Calculated properties

According to TASK, Hf4TaSe5Te5 [P3m1] (remark: doubtful: the cell's symmetry or starting geometry may have kept it from a lower structure) has a density of states within about 0.4 eV of the Fermi level of 0.194 states/eV per atom.